Sm3Y2Pt2Pb (space group I-42m) | DFT (r2SCAN) | ρ: 9.47 g/cc | formation energy ΔEcp relative to the most competing phases: 19 meV atom⁻¹ | D(EF): 0.86 per eV per atom